With r2SCAN+rVV10 with HSE06 band edges, we obtain for Mg on Zn's site in MgZnTeSe [R3m] (in the growth that favours it most) a formation energy with the Fermi level at midgap of 0.06 eV. Calculations on S vacancy in Sr2YAg5S6 [C2/m] (site 4i at 0.16 0 0.11, in the growth that favours it most) with r2SCAN with HSE06 band edges yield a formation energy with the Fermi level at midgap of 1.50 eV. With r2SCAN with HSE06 band edges, we obtain for a Fe_Ge center in HgAg2GeS4 [Pc] (at the chemical potential limit most favorable to the defect) (remark: further charges may be stable) a formation energy with the Fermi level at midgap of 0.76 eV. Calculations on a Ti_La center in LaHPo [P-6m2] (at the chemical potential limit most favorable to the defect) with r2SCAN with HSE06 band edges yield a formation energy with the Fermi level at midgap of 2.27 eV. Calculations on a Vac_Se center in ordered ZnSe0.5S0.5 [R3m] (at the chemical potential limit most favorable to the defect) with r2SCAN with HSE06 band edges yield a formation energy with the Fermi level at midgap of 1.99 eV. Calculations on a P_Se center in Pt2TlSe3 [P-3m1] (at the chemical potential limit most favorable to the defect) with r2SCAN with HSE06 band edges yield a formation energy with the Fermi level at midgap of 0.87 eV. With r2SCAN with HSE06 band edges, we obtain for an Al_Zr center in ordered Hf0.875Zr0.125O2 [P1] (at the chemical potential limit most favorable to the defect) (remark: further charges may be stable) a formation energy with the Fermi level at midgap of 0.71 eV. With r2SCAN with HSE06 band edges, we obtain for vanadium replacing tin in Cu2ZnSnSe4 (copper zinc tin selenide) [I-42m] (at the chemical potential limit most favorable to the defect) a formation energy with the Fermi level at midgap of 1.21 eV.